crystal & system & functional & remark & result \\
\hline
hydrogen-passivated Si(100)-2×1 surface with one hydrogen atom on each dimer atom & etch step F2(g) → F (on a further Si and a further Si) + F (on a further Si), with the surface's Si-Si and Si-Si parted (the first reaction of F2 near the Si-O back bond of (*O)2(*SiH)SiH; O inserted in two of its back bonds), 1.18 nm² slab model & r2SCAN+rVV10 & its k-points omit Γ, so the gap may be too wide & highest occupied level of the slab (before the step, relative to vacuum) -5.26 eV; lowest unoccupied level of the slab (before the step, relative to vacuum) -3.48 eV \\
α-cristobalite SiO2(101) with 4.9 single silanols per nm² & etch step (*NH)2(*O)SiF + HCl(g) → (*NH)2SiClF + *OH (HCl breaking the Si-O back bond; NH in place of two of the site's O neighbours), 1.63 nm² cell & r2SCAN+rVV10 & - & highest occupied level of the slab (before the step, relative to vacuum) -7.32 eV; lowest unoccupied level of the slab (before the step, relative to vacuum) -1.47 eV; change in the cell's outward dipole (at the transition state, from the surface before the step) -0.36 e Å \\